Computed values

[HSE06] hexagonal BN, C_N, at the measured lattice, charge 0, spin 1/2, about D3h symmetry, nucleus: N with 3 B at 1.45 Å, 3.61 Å from the atom with the most spin, mean of 6 alike: ¹⁴N isotropic hyperfine coupling constant = 0.46 MHz, ¹⁴N anisotropic hyperfine constant b (A∥ = a + 2b) = 0.35 MHz, quadrupolar coupling constant CQ for nitrogen-14 = -0.08 MHz, ∫(ρ↑ − ρ↓) dV over the atom's Voronoi cell = 0.005 electrons, atomic p spin population ρp (PAW sphere) = 0.003 electrons
[LDA] perovskite SrTiO3 with 1 Ti replaced by Ga and 1 O by F in a supercell of 8 formula units, lowest arrangement found, stress-free, space group Pm, pseudocubic axes a ≤ b ≤ c (remark: not checked against measurements; omits the quantum motion that keeps real SrTiO3 non-polar; includes local shifts around the defects): site-averaged Ti polar displacement δa = 0.006 Å, site-averaged Ti polar displacement δb = 0.051 Å, mean polar off-centring of titanium along the c axis = 0.000 Å